Calculated properties

Compound, Symmetry, Method, Result
orthorhombic ordered MgTe0.75S0.25, Pmm2, r2SCAN+rVV10, mean Bader basin volume (Mg) 7.3 Å³; mean Bader basin volume (Te) 56.7 Å³; mean Bader basin volume (S) 42.9 Å³
orthorhombic ordered Sr0.5Ca0.5Mg2Pt, Amm2, r2SCAN, unscreened plasma energy of free electrons 4.39 eV; least unscreened plasma energy over polarisations 3.50 eV; lowest plasmon 7.79 eV; plasmonic quality −ε1/ε2 at 633 nm 0.95; sunlight absorbed by an opaque piece 32 %; daylight through a 10 nm film 40 %